Q: What does PBE give for Gd2HfO4Te in P4/mmm?
A: The magnetic moment is 0.00 μB/atom.

Q: What does HSE06 give for CuTe in P-6m2?
A: The magnetic moment is 0.00 μB/atom.